Simulation summary

compound	symmetry	system	functional	remark	result
a-HfO$_{2}$ on a-InGa$_{3}$Zn$_{2}$O$_{8}$	-	added F atom (bonded to 1 Zn at 2.12 Å and 1 Hf at 2.12 Å with an angle of 124°; at the interface) at an O vacancy with added 2 F (charge 0; 0.3 Å into the amorphous HfO2 from the interface) in a stack	PBEsol ΔSCF on HSE06 geometries	atoms' shifts narrowly missed their lab check; one small model of the interface	F 1s core level to amorphous InGa$_{3}$Zn$_{2}$O$_{8}$ VBM energy separation (calibrated to one measured peak) 683.17 eV
F-43m 3C-SiC with Ti impurities filling 6.25% of the Si sites (N_Ti = 3.0×10²¹ cm⁻³)	-	regularly spaced neutral dopants, constrained to the pristine r2SCAN cell, no SO coupling	LAK on r2SCAN geometries	not checked against measurements	ε̄ − E$_{V}$ of the second-lowest Ti d level in the conduction band 4.68 eV; E$_{min}$ − E$_{VBM}$ of the second-lowest Ti d level in the conduction band 4.43 eV; top of the second-lowest Ti d-derived conduction-band level, measured from the valence band maximum 4.99 eV; fractional occupation of the second-lowest Ti d level in the CB 0.0 %; share on Ti of the second-lowest Ti d level in the conduction band 48 %
HfO2	Pca21	La on Hf's site next to Si on Hf's site, charge 0, spin 1/2, about C1 symmetry, nucleus: O with 3 Hf at 2.06 to 2.12 Å, 2.56 Å from the atom with the most spin	HSE06	a lower, rearranged state exists; the electron may be partly the host's own	spin-up minus spin-down p occupation in the atom's PAW sphere 0.041 electrons
(Li, Hf)-codoped GaN in the rocksalt structure (2.08% and 4.17% of cation sites, respectively)	-	σ = 0, single SQS configuration, Ga$_{45}$Hf$_{2}$LiN$_{48}$	r2SCAN	not checked against measurements	lattice constant a 4.240 Å